Relaxed structures from a DFT study of interstitial O at the As core of the 90° Shockley partial in GaAs (F-43m)

They can include metastable forms and reference structures, such as a clean host or a free molecule. Learned potentials proposed many of the starting structures, and made any amorphous part.

The defect in the dipole's cell (As288Ga288O, charge -2), relaxed in r2SCAN:
577
Lattice="19.6274 -19.6999 0.0151 21.968 19.6999 -0.0305 0 0 16.0337" pbc="T T T"
Ga 22.718 -16.003 0.009
As 15.68 -13.537 0.008
As 22.621 -13.544 0.007
Ga 17.998 -12.718 0.011
As 17.968 -10.254 0.007
As 10.976 -10.231 0.009
As 24.877 -10.24 0.002
Ga 20.286 -9.439 0.006
As 20.322 -6.98 0.007
As 27.201 -6.993 0.005
Ga 22.639 -6.156 0.005
Ga 29.505 -6.193 0.027
Ga 8.594 -6.109 0.013
As 36.229 -3.808 -0.006
As 8.504 -3.654 0.014
As 22.76 -3.698 0.004
As 29.554 -3.744 0.032
Ga 3.815 -2.868 0.011
Ga 18.189 -2.869 0.001
Ga 25.081 -2.865 0.004
As 18.53 -0.425 0
Ga 1.115 0.408 0.021
As 35.436 2.841 0.01
As 21.144 2.865 -0.002
As 14.361 3.001 -0.008
Ga 23.479 3.699 -0.003
Ga 37.754 3.697 -0.006
Ga 16.643 3.752 0.002
As 30.592 6.13 0.007
As 16.712 6.186 0.009
As 23.586 6.156 -0.003
Ga 19.008 6.987 0
Ga 25.918 6.969 0
Ga 32.93 6.983 -0.021
As 12.133 9.41 -0.009
As 19.027 9.431 0.004
As 25.95 9.432 -0.004
Ga 14.428 10.214 0.034
Ga 21.325 10.259 -0.007
Ga 28.272 10.269 0.002
As 21.285 12.711 -0.01
As 28.246 12.731 -0.011
Ga 16.692 13.457 -0.008
Ga 23.587 13.538 -0.015
As 23.483 15.991 -0.026
Ga 18.849 16.801 -0.012
As 3.459 -0.418 0.074
Ga 7.913 0.397 0.055
Ga 30.559 3.644 0.051
As 14.4 12.651 0.084
Ga 31.86 -2.988 0.241
Ga 13.888 0.62 0.271
As 32.448 -0.607 0.746
Ga 11.645 0.61 1.303
As 34.775 -0.68 1.617
Ga 12.178 -6.044 1.94
As 12.241 -3.563 1.85
Ga 24.317 0.415 1.93
As 10.97 2.931 1.896
Ga 8.702 7.009 1.946
As 16.983 -16.857 2.007
Ga 19.272 -16.005 2.015
As 19.164 -13.547 2.011
As 26.044 -13.511 1.989
Ga 14.479 -12.732 2.013
Ga 21.467 -12.725 2.009
As 21.435 -10.268 2.007
As 28.305 -10.262 1.991
As 14.471 -10.25 2.006
Ga 30.615 -9.505 2.006
Ga 9.815 -9.376 2.023
Ga 16.803 -9.429 2.013
Ga 23.736 -9.439 2.008
As 30.602 -7.082 2.017
As 16.84 -6.962 2.018
As 23.767 -6.987 2.008
As 9.828 -6.886 2.012
Ga 19.176 -6.153 2.012
Ga 26.072 -6.174 2.006
As 5.028 -3.67 2.025
As 19.301 -3.694 2.018
As 26.169 -3.722 2.003
Ga 35.114 -3.079 2.036
Ga 21.638 -2.863 2.003
Ga 28.461 -2.871 2.019
Ga 14.684 -2.807 1.979
As 28.989 -0.471 1.956
As 21.961 -0.415 1.985
Ga 17.502 0.41 2.033
As 4.237 2.867 1.998
As 17.718 2.868 2.006
As 24.643 2.864 1.987
Ga 6.489 3.749 1.96
Ga 20.023 3.693 2.006
Ga 27.027 3.657 2.001
Ga 34.115 3.656 2.004
Ga 13.212 3.821 1.97
As 20.132 6.149 2.005
As 27.092 6.133 1.998
As 34.102 6.139 1.972
As 13.271 6.239 2.004
Ga 15.575 6.987 2.014
Ga 22.442 6.981 2.003
Ga 29.435 6.961 2.025
As 15.582 9.421 2.032
As 22.475 9.439 2.002
As 29.46 9.447 2.005
Ga 17.874 10.238 2.01
Ga 24.791 10.266 2
As 17.837 12.68 2.009
As 24.764 12.727 1.995
Ga 20.121 13.522 1.994
Ga 27.079 13.57 1.999
As 20.016 15.965 1.984
Ga 22.291 16.809 1.975
As 21.974 19.261 1.975
Ga 32.883 -6.278 2.132
Ga 7.346 -2.79 2.062
As 15.212 -0.398 2.061
Ga 4.654 0.419 2.063
Ga 39.265 0.366 2.061
As 31.695 2.883 2.081
As 7.038 -0.337 2.201
As 32.83 -3.847 2.276
Ga 31.49 0.508 2.759
As 11.757 -0.36 3.632
Ga 34.881 0.555 3.745
Ga 27.685 0.365 3.826
Ga 11.191 -2.748 3.912
As 37.975 -0.444 3.93
O 33.008 0.763 3.924
Ga 9.857 3.802 3.925
As 9.847 6.233 3.943
As 20.434 -16.842 4.016
Ga 22.72 -16.008 4.02
As 15.67 -13.561 4.009
As 22.612 -13.556 4.013
Ga 17.987 -12.73 4.012
Ga 24.902 -12.733 4.007
As 17.967 -10.266 4.011
As 24.856 -10.289 4.01
As 10.98 -10.239 4.022
Ga 27.151 -9.492 4.001
Ga 13.306 -9.379 4.002
Ga 20.285 -9.448 4.011
As 27.142 -7.065 4.011
As 20.323 -6.989 4.011
As 13.324 -6.891 3.981
Ga 29.449 -6.348 4.019
Ga 22.636 -6.16 4.008
Ga 15.681 -6.106 4.02
Ga 8.672 -5.996 4.025
As 29.404 -3.947 4.006
As 36.296 -3.775 4.037
As 22.754 -3.704 4.004
As 15.777 -3.64 4.03
As 8.7 -3.49 4.03
Ga 3.784 -2.88 4.018
Ga 25.07 -2.879 3.995
Ga 18.159 -2.85 4.019
As 3.453 -0.426 4.015
As 25.358 -0.428 3.954
Ga 1.129 0.399 3.994
Ga 14.055 0.396 4.047
Ga 20.872 0.415 4.025
As 28.172 2.81 4.019
As 14.286 2.87 3.958
As 21.158 2.866 4.005
As 35.396 2.931 3.964
As 7.574 2.997 3.989
Ga 16.582 3.683 4.004
Ga 23.495 3.693 3.995
Ga 37.76 3.663 3.968
As 16.682 6.138 4.015
As 23.601 6.157 4.001
Ga 12.137 7.02 4.006
Ga 18.984 6.958 4.008
Ga 25.935 6.98 4.002
Ga 32.939 6.971 4
As 12.13 9.445 4.015
As 19.013 9.409 4.01
As 25.973 9.452 4
Ga 14.438 10.207 4.043
Ga 21.311 10.247 4.006
Ga 28.302 10.304 4.007
As 21.274 12.7 4.001
As 28.307 12.788 3.998
Ga 16.695 13.487 4.021
Ga 23.574 13.529 3.996
As 23.459 15.979 3.987
Ga 18.912 16.888 3.981
As 18.522 -0.407 4.078
Ga 30.585 3.662 4.113
As 30.59 6.141 4.059
As 14.424 12.633 4.088
Ga 31.605 -3.073 4.303
Ga 8.074 0.608 4.288
As 30.894 -0.746 4.905
Ga 10.311 0.601 5.326
As 28.654 -0.689 5.821
As 34.883 -0.512 5.939
Ga 39.246 0.356 5.851
Ga 32.648 0.529 5.879
As 10.942 2.924 5.906
As 16.952 -16.865 6.009
Ga 19.251 -16.019 6.015
As 19.152 -13.558 6.018
As 26.043 -13.508 6.026
Ga 14.509 -12.702 6.01
Ga 21.457 -12.739 6.019
As 21.42 -10.282 6.019
As 28.308 -10.262 6.005
As 14.485 -10.231 6.002
Ga 23.72 -9.462 6.013
Ga 30.61 -9.478 6.035
Ga 9.815 -9.384 6.029
Ga 16.815 -9.425 6.013
As 30.605 -7.052 6.044
As 16.853 -6.965 6.009
As 23.734 -7.016 6.017
As 9.826 -6.893 6.027
Ga 19.186 -6.155 6.014
Ga 26.036 -6.233 6.019
Ga 12.174 -6.048 6.006
As 26.072 -3.798 6.022
As 5.002 -3.7 6.014
As 19.314 -3.7 6.01
As 12.228 -3.562 6.005
Ga 28.367 -3.098 6.017
Ga 35.091 -2.962 5.998
Ga 21.651 -2.869 6.011
Ga 7.306 -2.81 6.013
As 21.995 -0.424 6.015
Ga 24.322 0.425 5.987
As 4.232 2.872 6.012
As 17.697 2.863 6.014
As 24.629 2.872 6.007
Ga 13.232 3.715 5.971
Ga 20.017 3.682 6.006
Ga 26.995 3.676 5.99
Ga 34.21 3.723 6.005
Ga 6.495 3.752 6.019
As 20.126 6.142 6.011
As 27.084 6.146 6.012
As 13.258 6.163 5.993
As 34.149 6.184 6.009
Ga 8.707 7.001 5.965
Ga 15.555 6.963 6.02
Ga 22.44 6.969 6.005
Ga 29.424 6.979 6.049
As 15.574 9.403 6.043
As 22.472 9.428 6.008
As 29.455 9.457 6.023
Ga 17.871 10.221 6.015
Ga 24.787 10.252 6.005
As 17.842 12.661 6.014
As 24.753 12.711 5.999
Ga 20.12 13.528 6.006
Ga 27.066 13.547 5.996
As 20.015 15.974 5.992
Ga 22.292 16.819 5.996
As 21.992 19.274 5.973
Ga 32.9 -6.273 6.105
Ga 14.639 -2.78 6.057
As 6.754 -0.401 6.093
Ga 4.472 0.408 6.055
Ga 17.324 0.418 6.074
As 31.883 2.87 6.121
As 32.868 -3.847 6.205
As 14.93 -0.33 6.199
As 10.203 -0.385 7.635
Ga 10.814 -2.773 7.912
Ga 27.862 0.392 7.944
Ga 35.953 0.389 7.902
Ga 9.873 3.771 7.926
As 20.428 -16.833 8.023
Ga 22.716 -16.003 8.025
As 15.675 -13.542 8.019
As 22.621 -13.545 8.023
Ga 17.994 -12.721 8.023
Ga 24.903 -12.683 8.017
As 17.964 -10.258 8.023
As 10.976 -10.245 8.037
As 24.879 -10.239 8.018
Ga 13.312 -9.418 8.011
Ga 20.282 -9.442 8.023
Ga 27.184 -9.434 8.009
As 20.317 -6.983 8.026
As 27.208 -6.988 8.02
As 13.353 -6.943 7.988
Ga 22.633 -6.161 8.025
Ga 29.517 -6.184 8.043
Ga 8.594 -6.111 8.033
Ga 15.701 -6.141 8.017
As 36.227 -3.798 8.008
As 8.504 -3.655 8.033
As 15.829 -3.684 8.012
As 22.748 -3.701 8.027
As 29.592 -3.731 8.037
Ga 3.812 -2.867 8.033
Ga 18.189 -2.87 8.019
Ga 25.067 -2.876 8.025
As 18.536 -0.426 8.017
As 25.474 -0.433 7.96
As 38.256 -0.432 7.952
Ga 1.114 0.407 8.035
Ga 20.86 0.414 7.999
As 28.181 2.835 7.986
As 35.425 2.827 7.994
As 7.63 2.878 7.998
As 21.146 2.864 8.013
As 14.361 3.001 8.008
Ga 23.482 3.696 8.009
Ga 37.741 3.691 7.986
Ga 16.643 3.752 8.018
As 30.599 6.092 8.042
As 9.841 6.204 7.964
As 16.712 6.186 8.025
As 23.587 6.153 8.014
Ga 12.139 6.982 7.995
Ga 19.007 6.988 8.017
Ga 25.92 6.965 8.015
Ga 32.931 6.963 8.015
As 12.134 9.411 8.008
As 19.026 9.433 8.023
As 25.95 9.429 8.014
Ga 14.43 10.211 8.049
Ga 21.324 10.26 8.013
Ga 28.273 10.264 8.026
As 21.284 12.712 8.01
As 28.246 12.728 8.01
Ga 16.691 13.468 8.012
Ga 23.585 13.539 8.006
As 23.481 15.991 7.998
Ga 18.848 16.804 7.992
As 3.457 -0.418 8.098
Ga 7.912 0.398 8.073
Ga 30.593 3.59 8.103
As 14.405 12.646 8.094
Ga 31.896 -2.889 8.249
Ga 13.889 0.619 8.287
As 32.492 -0.501 8.67
Ga 11.646 0.61 9.319
As 34.729 -0.618 9.766
As 12.241 -3.566 9.867
As 10.971 2.931 9.912
As 16.974 -16.825 10.018
Ga 19.278 -15.996 10.026
As 19.166 -13.54 10.026
As 26.046 -13.508 10.005
Ga 14.466 -12.754 10.025
Ga 21.471 -12.722 10.025
As 14.463 -10.267 10.022
As 21.437 -10.266 10.024
As 28.307 -10.258 10.009
Ga 30.617 -9.502 10.022
Ga 9.815 -9.384 10.044
Ga 16.797 -9.439 10.029
Ga 23.739 -9.438 10.025
As 30.61 -7.078 10.032
As 16.836 -6.969 10.036
As 23.769 -6.986 10.025
As 9.827 -6.892 10.031
Ga 19.172 -6.157 10.031
Ga 26.076 -6.178 10.021
Ga 12.177 -6.049 9.958
As 5.028 -3.669 10.043
As 19.297 -3.697 10.038
As 26.169 -3.724 10.022
Ga 35.104 -3.032 10.032
Ga 21.634 -2.865 10.027
Ga 28.477 -2.934 10.03
Ga 14.683 -2.809 9.996
As 28.808 -0.484 9.989
As 21.958 -0.417 10.011
Ga 17.503 0.409 10.048
Ga 24.312 0.415 9.963
Ga 39.279 0.418 9.982
As 4.238 2.869 10.014
As 17.718 2.867 10.022
As 24.637 2.863 10.007
Ga 34.14 3.558 10.009
Ga 20.023 3.692 10.021
Ga 27.017 3.657 10.014
Ga 6.491 3.751 9.976
Ga 13.213 3.821 9.987
As 20.131 6.147 10.02
As 27.091 6.13 10.016
As 34.097 6.069 10.004
As 13.271 6.239 10.021
Ga 29.441 6.938 10.049
Ga 8.703 7.012 9.963
Ga 15.576 6.987 10.031
Ga 22.441 6.979 10.019
As 15.581 9.421 10.048
As 22.475 9.437 10.019
As 29.463 9.431 10.027
Ga 17.873 10.24 10.028
Ga 24.79 10.265 10.017
As 17.833 12.684 10.028
As 24.764 12.726 10.012
Ga 20.117 13.523 10.014
Ga 27.079 13.572 10.016
As 20.004 15.974 10
Ga 22.284 16.811 9.997
As 21.97 19.268 10.002
Ga 32.891 -6.275 10.136
Ga 7.346 -2.789 10.08
As 15.212 -0.399 10.076
Ga 4.656 0.421 10.08
As 7.04 -0.336 10.219
As 31.705 2.743 10.154
As 32.844 -3.85 10.255
Ga 31.1 0.314 10.468
As 11.757 -0.36 11.648
Ga 11.192 -2.748 11.928
As 38.088 -0.429 11.936
Ga 27.661 0.39 11.938
Ga 35.694 0.401 11.869
Ga 9.859 3.803 11.942
As 20.437 -16.829 12.031
Ga 22.727 -16 12.036
As 15.673 -13.55 12.027
As 22.617 -13.548 12.03
Ga 17.994 -12.726 12.028
Ga 24.908 -12.724 12.025
As 10.979 -10.26 12.038
As 17.969 -10.265 12.028
As 24.865 -10.278 12.026
Ga 27.161 -9.477 12.018
Ga 13.302 -9.391 12.018
Ga 20.288 -9.446 12.028
As 20.326 -6.988 12.028
As 27.16 -7.045 12.028
As 13.321 -6.899 11.998
Ga 29.471 -6.327 12.035
Ga 22.64 -6.158 12.027
Ga 15.677 -6.111 12.037
Ga 8.672 -5.994 12.039
As 29.461 -3.916 12.028
As 22.761 -3.703 12.024
As 15.773 -3.644 12.048
As 8.702 -3.489 12.045
Ga 3.784 -2.878 12.034
Ga 18.155 -2.851 12.038
Ga 25.079 -2.88 12.022
As 3.453 -0.423 12.032
As 25.351 -0.428 11.996
Ga 1.135 0.415 12.008
Ga 20.865 0.415 12.046
As 28.152 2.82 12.044
As 14.286 2.87 11.974
As 21.154 2.866 12.022
As 35.412 2.851 11.999
As 7.576 2.998 12.006
Ga 16.582 3.683 12.02
Ga 23.488 3.694 12.014
Ga 37.748 3.687 11.988
As 16.682 6.138 12.032
As 9.848 6.234 11.96
As 23.598 6.157 12.017
Ga 32.939 6.941 12.015
Ga 12.138 7.02 12.022
Ga 18.984 6.957 12.024
Ga 25.931 6.979 12.018
As 12.13 9.446 12.031
As 19.014 9.407 12.025
As 25.972 9.451 12.015
Ga 21.311 10.247 12.022
Ga 28.3 10.305 12.018
As 21.274 12.701 12.018
As 28.307 12.789 12.011
Ga 16.689 13.483 12.041
Ga 23.574 13.528 12.012
As 23.458 15.981 12.003
Ga 18.851 16.818 12
As 36.237 -3.77 12.056
As 18.517 -0.409 12.097
Ga 14.055 0.396 12.063
Ga 30.58 3.599 12.138
As 30.595 6.095 12.082
Ga 14.439 10.205 12.06
As 14.419 12.633 12.102
Ga 31.673 -3.035 12.273
Ga 8.077 0.61 12.304
As 31.144 -0.64 12.813
Ga 10.313 0.602 13.342
As 28.845 -0.619 13.816
As 34.782 -0.472 13.923
Ga 39.267 0.409 13.949
As 10.943 2.925 13.923
As 16.956 -16.832 14.031
Ga 19.267 -16.006 14.035
As 19.159 -13.547 14.036
As 26.044 -13.505 14.043
Ga 14.506 -12.709 14.033
Ga 21.465 -12.729 14.036
As 21.43 -10.272 14.035
As 28.31 -10.26 14.022
As 14.483 -10.237 14.02
Ga 9.814 -9.381 14.036
Ga 16.814 -9.428 14.031
Ga 23.731 -9.447 14.029
As 16.852 -6.967 14.026
As 23.755 -6.998 14.033
As 9.826 -6.892 14.039
Ga 19.186 -6.156 14.031
Ga 26.061 -6.202 14.034
Ga 12.174 -6.049 14.021
As 26.128 -3.759 14.038
As 5.004 -3.699 14.027
As 19.314 -3.7 14.027
As 12.227 -3.562 14.02
Ga 28.431 -3.025 14.017
Ga 21.651 -2.869 14.029
Ga 35.078 -2.938 14.045
Ga 7.308 -2.809 14.027
As 21.987 -0.423 14.037
Ga 24.312 0.426 14.023
As 4.234 2.875 14.028
As 17.695 2.863 14.031
As 24.619 2.874 14.025
Ga 13.233 3.715 13.988
Ga 20.015 3.683 14.024
Ga 26.979 3.682 14.022
Ga 34.237 3.683 14.047
Ga 6.497 3.754 14.035
As 20.125 6.141 14.027
As 13.258 6.163 14.01
As 27.079 6.15 14.028
As 34.151 6.153 14.019
Ga 8.709 7.003 13.982
Ga 15.556 6.963 14.038
Ga 22.438 6.969 14.021
Ga 29.418 6.985 14.049
As 22.472 9.427 14.023
As 29.453 9.461 14.029
Ga 17.871 10.216 14.031
Ga 24.787 10.252 14.019
As 17.842 12.659 14.028
As 24.755 12.71 14.013
Ga 20.119 13.528 14.021
Ga 27.067 13.548 14.009
As 20.005 15.984 14.01
Ga 22.289 16.819 14.008
As 21.993 19.28 13.979
Ga 30.611 -9.478 14.052
As 30.605 -7.051 14.064
Ga 32.901 -6.277 14.122
Ga 14.637 -2.78 14.074
As 6.757 -0.4 14.108
Ga 4.476 0.412 14.07
Ga 17.319 0.419 14.091
As 15.573 9.405 14.061
As 32.862 -3.846 14.213
As 14.927 -0.33 14.215
As 31.906 2.825 14.16
Ga 32.549 0.434 14.499
As 10.204 -0.385 15.651
Ga 35.977 0.412 15.845
Ga 10.815 -2.772 15.928
Ga 9.873 3.771 15.943
As 20.43 -16.833 16.042
Ga 24.902 -12.683 16.034
Ga 13.314 -9.411 16.027
Ga 27.181 -9.437 16.026
As 13.354 -6.938 16.004
Ga 15.703 -6.138 16.033
As 15.829 -3.682 16.028
As 25.506 -0.428 15.965
As 38.264 -0.431 15.995
Ga 20.851 0.416 16.017
Ga 27.924 0.371 16.002
As 28.176 2.834 15.998
As 7.63 2.878 16.015
As 9.841 6.204 15.98
Ga 12.139 6.981 16.012
